Computed values

Ta2W2Mo3P7 (P3m1, No. 156), neutral W on the Mo site (WMo) (site 2 of 3), 56-atom supercell, referenced to the pure elements by hybrid DFT (HSE06) (remark: doubtful: it includes the strain energy of another functional's geometry) -> formation enthalpy 0.57 eV
ZrCoGa (P-62m, No. 189), (10-10) surface, d_slab = 19.8 Å by optPBE-vdW -> work function Φ 4.22 eV
Zr3Au2In (P4/mmm, No. 123), neutral vacancy on the Zr sublattice (VZr) (next to 4 Au, 4 In and 4 Zr), 24-atom supercell, referenced to the pure elements by PET-OMat-S (machine-learned potential) -> formation enthalpy 1.76 eV
La2Pt2Au (P4/mbm, No. 127) by vdW-DF2 -> theoretical band gap 0.00 eV